Calculated properties

- In2TeSe, sheet, two layers, turned 180°, Se over In: GGA-PBE (remark: doubtful) CBM depth below vacuum 4.22 eV
- Bi2Se2Te, sheet, two layers, turned 180°, Se over Se: LDA CBM depth below vacuum 5.11 eV
- tin zinc telluride (SnZnTe2), 2D form, 2L, θ = 0°, Te-over-hollow registry: PBEsol+D3 (remark: doubtful) CBM depth below vacuum 5.36 eV
- PtSe2, sheet, two layers, turned 180°, Se over a deeper Se: PBE+D3(BJ) (remark: doubtful) CBM depth below vacuum 4.48 eV
- WSTe, 2D form, two monolayers stacked with a 180° twist, sulfur above tungsten: HSE06@PBE (remark: doubtful) CBM depth below vacuum 2.75 eV
- copper iodide (CuI), 2D form: HSE03 CBM depth below vacuum 2.33 eV
- PtSSe, 2D form, two monolayers stacked with a 180° twist, selenium above platinum: LDA (remark: doubtful) CBM depth below vacuum 5.62 eV
- indium sulfide (InS), 2D form: PBE+D3(BJ) CBM depth below vacuum 4.52 eV
- tin sulfide (SnS2), 2D form, 180°-twisted bilayer with S directly above non-interfacial S: LDA CBM depth below vacuum 5.49 eV
- InSbSeTe2, sheet, two layers, turned 180°, Te over In: PBE+D3(BJ) (remark: doubtful) CBM depth below vacuum 5.25 eV
- ZrSSe, 2D form, two monolayers stacked with a 180° twist, sulfur above zirconium: r²SCAN+rVV10 (remark: doubtful) CBM depth below vacuum 5.31 eV
- PtS2, sheet, two layers, parallel, S over Pt: PBE+D3(BJ) CBM depth below vacuum 4.67 eV
- molybdenum selenide (MoSe2), 2D form, parallel bilayer, Se-on-Se stacking: PBE+D3(BJ) CBM depth below vacuum 3.88 eV
- molybdenum telluride (MoTe2), 2D form, parallel bilayer, Te-on-Te stacking: r²SCAN CBM depth below vacuum 3.80 eV
- tungsten telluride (WTe2), 2D form: LDA CBM depth below vacuum 3.84 eV
- indium selenide (InSe), 2D form, bilayer, 180° twist, Se above a hollow site: optB86b-vdW CBM depth below vacuum 4.84 eV
- WSSe, 2D form, 2L, θ = 0°, Se-over-hollow registry: PBE+D3(BJ) (remark: doubtful) CBM depth below vacuum 4.57 eV
- HfSe2, sheet, two layers, parallel, Se over Hf: PBE+D3(BJ) CBM depth below vacuum 5.09 eV
- SnSb2Te4, 2D form: GGA-PBE CBM depth below vacuum 4.24 eV
- tungsten sulfide (WS2), 2D form, bilayer, 180° twist, S on top of S: LDA CBM depth below vacuum 4.08 eV
- cadmium fluoride (CdF2), 2D form, bilayer, 180° twist, F on top of F: HSE CBM depth below vacuum 4.71 eV
- BSb, 2D form, parallel-stacked bilayer, Sb on top of B: LDA (remark: doubtful) CBM depth below vacuum 4.59 eV
- zirconium sulfide (ZrS2), 2D form, bilayer, 180° twist, S on top of S: SCAN CBM depth below vacuum 5.44 eV
- Sb2Se2Te, 2D form, parallel-stacked bilayer, Se on top of Te: PBE+D3(BJ) CBM depth below vacuum 4.64 eV
- gallium selenide (GaSe), 2D form, parallel-stacked bilayer, Se on top of Ga: r²SCAN CBM depth below vacuum 3.75 eV
- PbBi2Te4, sheet, two layers, parallel, Te over Te: rev-vdW-DF2 CBM depth below vacuum 4.56 eV
- gallium sulfide (GaS), 2D form, two monolayers stacked with a 180° twist, sulfur above gallium: r²SCAN+D3(BJ) CBM depth below vacuum 3.87 eV
- HfSSe, 2D form: PBE0@PBE CBM depth below vacuum 4.34 eV
- manganese bismuth telluride (MnBi2Te4), 2D form, two monolayers stacked with a 180° twist, tellurium above bismuth: rSCAN (remark: doubtful) CBM depth below vacuum 4.11 eV
- InSbTe3, 2D form, 180°-twisted bilayer with Te directly above non-interfacial Te: r²SCAN (remark: doubtful) CBM depth below vacuum 4.57 eV
- GeSe, sheet, two layers, turned 180°, Ge over Ge: HSE06@PBE (remark: doubtful) CBM depth below vacuum 4.30 eV
- ZrAsBr, 2D form: r²SCAN (remark: doubtful) CBM depth below vacuum 3.50 eV